## GeAsTe3 [P2_1/m, No. 11]
Boltzmann equation in r2SCAN+rVV10 results
wave-like tunneling fraction of the lattice thermal conductivity at 300 K from the Boltzmann transport equation with r2SCAN: 25.38 %
mean phonon Γ/ω at 300 K (r2SCAN BTE): 6.44 %

## MgSnP2 [I-42d]
Boltzmann equation in r2SCAN results
wave-like tunneling fraction of the lattice thermal conductivity at 300 K from the Boltzmann transport equation with r2SCAN: 0.66 %
r2SCAN Boltzmann-transport lattice thermal conductivity anisotropy (highest/lowest direction) at 300 K: 1.16
lowest directional κL at 300 K (r2SCAN, phonon BTE): 18.48 W/(m·K)
mean phonon Γ/ω at 300 K (r2SCAN BTE): 0.72 %
directionally averaged lattice thermal conductivity κL at 300 K from the r2SCAN phonon BTE: 19.50 W/(m·K)

## wurtzite ZnTe
Boltzmann equation in r2SCAN results
wave-like tunneling fraction of the lattice thermal conductivity at 300 K from the Boltzmann transport equation with r2SCAN: 0.27 %
r2SCAN Boltzmann-transport lattice thermal conductivity anisotropy (highest/lowest direction) at 300 K: 1.03
lowest directional κL at 300 K (r2SCAN, phonon BTE): 15.68 W/(m·K)
mean phonon Γ/ω at 300 K (r2SCAN BTE): 0.96 %
average κL (r2SCAN, 300 K): 15.8 W/(m·K)
measured: ZnTe (F-43m): thermal conductivity = 0.18 W/(cm K) (300 K, lattice part)

## delafossite AgScO2
Boltzmann equation in r2SCAN results
wave-like tunneling fraction of the lattice thermal conductivity at 300 K from the Boltzmann transport equation with r2SCAN: 0.75 %
r2SCAN Boltzmann-transport lattice thermal conductivity anisotropy (highest/lowest direction) at 300 K: 1.39
lowest directional κL at 300 K (r2SCAN, phonon BTE): 21.11 W/(m·K)
mean phonon Γ/ω at 300 K (r2SCAN BTE): 3.47 %
average κL (r2SCAN, 300 K): 23.9 W/(m·K)

## Cu2ZrSe2S [C2/m, No. 12]
Boltzmann equation in r2SCAN results
wave-like tunneling fraction of the lattice thermal conductivity at 300 K from the Boltzmann transport equation with r2SCAN: 9.36 %
r2SCAN Boltzmann-transport lattice thermal conductivity anisotropy (highest/lowest direction) at 300 K: 2.12
lowest directional κL at 300 K (r2SCAN, phonon BTE): 1.00 W/(m·K)
mean phonon Γ/ω at 300 K (r2SCAN BTE): 5.06 %
directionally averaged lattice thermal conductivity κL at 300 K from the r2SCAN phonon BTE: 1.64 W/(m·K)

## orthorhombic BeSiN2 [Pna21]
Boltzmann equation in r2SCAN results
wave-like tunneling fraction of the lattice thermal conductivity at 300 K from the Boltzmann transport equation with r2SCAN: 0.16 %
r2SCAN Boltzmann-transport lattice thermal conductivity anisotropy (highest/lowest direction) at 300 K: 1.04
lowest directional κL at 300 K (r2SCAN, phonon BTE): 140.83 W/(m·K)
mean phonon Γ/ω (r2SCAN, 300 K): 0.2 %
directionally averaged lattice thermal conductivity κL at 300 K from the r2SCAN phonon BTE: 144.46 W/(m·K)

## Al2Ge2O7 [C2/c, No. 15]
Boltzmann equation in r2SCAN+rVV10 results
wave-like tunneling fraction of the lattice thermal conductivity at 300 K from the Boltzmann transport equation with r2SCAN: 4.86 %
r2SCAN Boltzmann-transport lattice thermal conductivity anisotropy (highest/lowest direction) at 300 K: 1.05
lowest directional κL at 300 K (r2SCAN, phonon BTE): 11.47 W/(m·K)
mean phonon Γ/ω at 300 K (r2SCAN BTE): 1.28 %
directionally averaged lattice thermal conductivity κL at 300 K from the r2SCAN phonon BTE: 11.75 W/(m·K)
r²SCAN+rVV10 κl,avg at T = 300 K and grain size d = 20 nm: 3.896 W/(m·K)

## TlTmTe2 [R-3m, No. 166]
Boltzmann equation in r2SCAN results
wave-like tunneling fraction of the lattice thermal conductivity at 300 K from the Boltzmann transport equation with r2SCAN: 7.21 %
r2SCAN Boltzmann-transport lattice thermal conductivity anisotropy (highest/lowest direction) at 300 K: 1.33
lowest directional κL at 300 K (r2SCAN, phonon BTE): 0.79 W/(m·K)
mean phonon Γ/ω at 300 K (r2SCAN BTE): 3.34 %
average κL (r2SCAN, 300 K): 0.966 W/(m·K)

## Na2Zn2O3 [P4_32_12, No. 96]
Boltzmann equation in r2SCAN results
wave-like tunneling fraction of the lattice thermal conductivity at 300 K from the Boltzmann transport equation with r2SCAN: 16.88 %
r2SCAN Boltzmann-transport lattice thermal conductivity anisotropy (highest/lowest direction) at 300 K: 1.04
lowest directional κL at 300 K (r2SCAN, phonon BTE): 3.56 W/(m·K)
mean phonon Γ/ω (r2SCAN, 300 K): 3.4 %
average κL (r2SCAN, 300 K): 3.66 W/(m·K)

## Mg6Ge2Si [Immm, No. 71]
Boltzmann equation in r2SCAN results
wave-like tunneling fraction of the lattice thermal conductivity at 300 K from the Boltzmann transport equation with r2SCAN: 4.55 %
r2SCAN Boltzmann-transport lattice thermal conductivity anisotropy (highest/lowest direction) at 300 K: 1.18
lowest directional κL at 300 K (r2SCAN, phonon BTE): 6.04 W/(m·K)
mean phonon Γ/ω at 300 K (r2SCAN BTE): 1.21 %
directionally averaged lattice thermal conductivity κL at 300 K from the r2SCAN phonon BTE: 6.66 W/(m·K)
r²SCAN κl,avg at T = 300 K and grain size d = 20 nm: 3.13 W/(m·K)

## ZrSnTe4 [Cmc21]
Boltzmann equation in r2SCAN+rVV10 results
remark: relaxed again to a volume 10% larger than its try's
wave-like tunneling fraction of the lattice thermal conductivity at 300 K from the Boltzmann transport equation with r2SCAN: 1.91 %
r2SCAN Boltzmann-transport lattice thermal conductivity anisotropy (highest/lowest direction) at 300 K: 7.21
lowest directional κL at 300 K (r2SCAN, phonon BTE): 0.83 W/(m·K)
mean phonon Γ/ω at 300 K (r2SCAN BTE): 1.69 %

## CaAlSiO4F [C2/c, No. 15]
Boltzmann equation in r2SCAN results
wave-like tunneling fraction of the lattice thermal conductivity at 300 K from the Boltzmann transport equation with r2SCAN: 8.92 %
r2SCAN Boltzmann-transport lattice thermal conductivity anisotropy (highest/lowest direction) at 300 K: 1.64
lowest directional κL at 300 K (r2SCAN, phonon BTE): 5.70 W/(m·K)
mean phonon Γ/ω at 300 K (r2SCAN BTE): 1.81 %
average κL (r2SCAN, 300 K): 7.38 W/(m·K)

## Rb2InGe4As7 [Cm, No. 8]
Boltzmann equation in r2SCAN+rVV10 results
wave-like tunneling fraction of the lattice thermal conductivity at 300 K from the Boltzmann transport equation with r2SCAN: 4.00 %
r2SCAN+vdW average phonon linewidth-to-frequency ratio at 300 K: 1.3 %

## Cs2HfTe3O12 [R-3m, No. 166]
Boltzmann equation in r2SCAN results
wave-like tunneling fraction of the lattice thermal conductivity at 300 K from the Boltzmann transport equation with r2SCAN: 6.00 %
r2SCAN Boltzmann-transport lattice thermal conductivity anisotropy (highest/lowest direction) at 300 K: 1.04
lowest directional κL at 300 K (r2SCAN, phonon BTE): 4.89 W/(m·K)
mean phonon Γ/ω at 300 K (r2SCAN BTE): 1.38 %
average κL (r2SCAN, 300 K): 5.02 W/(m·K)

## La6IrO12 [R-3, No. 148]
Boltzmann equation in r2SCAN results
wave-like tunneling fraction of the lattice thermal conductivity at 300 K from the Boltzmann transport equation with r2SCAN: 9.00 %
mean phonon Γ/ω at 300 K (r2SCAN BTE): 2.50 %

## TaNbO4 [C2/m, No. 12]
Boltzmann equation in r2SCAN results
wave-like tunneling fraction of the lattice thermal conductivity at 300 K from the Boltzmann transport equation with r2SCAN: 1.89 %
r2SCAN Boltzmann-transport lattice thermal conductivity anisotropy (highest/lowest direction) at 300 K: 1.65
lowest directional κL at 300 K (r2SCAN, phonon BTE): 8.95 W/(m·K)
mean phonon Γ/ω at 300 K (r2SCAN BTE): 1.14 %
directionally averaged lattice thermal conductivity κL at 300 K from the r2SCAN phonon BTE: 11.25 W/(m·K)
r²SCAN κl,avg at T = 300 K and grain size d = 20 nm: 4.04 W/(m·K)

## Cu2CdSiTeS3 [Cm, No. 8]
Boltzmann equation in r2SCAN results
wave-like tunneling fraction of the lattice thermal conductivity at 300 K from the Boltzmann transport equation with r2SCAN: 2.84 %
lattice thermal conductivity anisotropy κ_max/κ_min at 300 K (r2SCAN): 1.23
minimum over directions of the r2SCAN lattice thermal conductivity (LTC) at 300 K: 3.11 W/(m·K)
mean phonon Γ/ω (r2SCAN, 300 K): 3.8 %
directionally averaged lattice thermal conductivity κL at 300 K from the r2SCAN phonon BTE: 3.44 W/(m·K)

## Ca3Zn2P4 [C2/m]
Boltzmann equation in r2SCAN results
wave-like tunneling fraction of the lattice thermal conductivity at 300 K from the Boltzmann transport equation with r2SCAN: 5.00 %
mean phonon Γ/ω at 300 K (r2SCAN BTE): 1.90 %

## Ca6Al2O [C2/m, No. 12]
Boltzmann equation in r2SCAN results
wave-like tunneling fraction of the lattice thermal conductivity at 300 K from the Boltzmann transport equation with r2SCAN: 13.15 %
mean phonon Γ/ω (r2SCAN, 300 K): 4.8 %

## Sn(PO4)F [Pnma, No. 62]
Boltzmann equation in r2SCAN results
wave-like tunneling fraction of the lattice thermal conductivity at 300 K from the Boltzmann transport equation with r2SCAN: 10.00 %
mean phonon Γ/ω at 300 K (r2SCAN BTE): 3.60 %
average κL (r2SCAN, 300 K): 3.97 W/(m·K)

## PSe2 [P2_1, No. 4]
Boltzmann equation in r2SCAN+rVV10 results
wave-like tunneling fraction of the lattice thermal conductivity at 300 K from the Boltzmann transport equation with r2SCAN: 8.40 %
r2SCAN Boltzmann-transport lattice thermal conductivity anisotropy (highest/lowest direction) at 300 K: 1.83
lowest directional κL at 300 K (r2SCAN, phonon BTE): 0.67 W/(m·K)
mean phonon Γ/ω at 300 K (r2SCAN BTE): 1.54 %
directionally averaged lattice thermal conductivity κL at 300 K from the r2SCAN phonon BTE: 0.90 W/(m·K)

## ThZnAsN [R-3m, No. 166]
Boltzmann equation in r2SCAN results
wave-like tunneling fraction of the lattice thermal conductivity at 300 K from the Boltzmann transport equation with r2SCAN: 1.00 %
r2SCAN Boltzmann-transport lattice thermal conductivity anisotropy (highest/lowest direction) at 300 K: 2.54
lowest directional κL at 300 K (r2SCAN, phonon BTE): 3.96 W/(m·K)
mean phonon Γ/ω at 300 K (r2SCAN BTE): 1.60 %
directionally averaged lattice thermal conductivity κL at 300 K from the r2SCAN phonon BTE: 8.02 W/(m·K)
r²SCAN κl,avg at T = 300 K and grain size d = 20 nm: 2.46 W/(m·K)

## AsSe2 [C2, No. 5]
Boltzmann equation in r2SCAN+D4 results
wave-like tunneling fraction of the lattice thermal conductivity at 300 K from the Boltzmann transport equation with r2SCAN: 12.66 %
directionally averaged lattice thermal conductivity κL at 300 K from the r2SCAN phonon BTE: 0.86 W/(m·K)
r2SCAN+vdW average phonon linewidth-to-frequency ratio at 300 K: 2.6 %
lowest directional κL at 300 K (r2SCAN, phonon BTE): 0.24 W/(m·K)
lattice thermal conductivity anisotropy κ_max/κ_min at 300 K (dispersion-corrected r2SCAN): 5.25

## BiSc3S6 [P2_1/m, No. 11]
Boltzmann equation in r2SCAN results
wave-like tunneling fraction of the lattice thermal conductivity at 300 K from the Boltzmann transport equation with r2SCAN: 24.08 %
r2SCAN Boltzmann-transport lattice thermal conductivity anisotropy (highest/lowest direction) at 300 K: 2.46
lowest directional κL at 300 K (r2SCAN, phonon BTE): 0.99 W/(m·K)
mean phonon Γ/ω at 300 K (r2SCAN BTE): 3.06 %
directionally averaged lattice thermal conductivity κL at 300 K from the r2SCAN phonon BTE: 1.61 W/(m·K)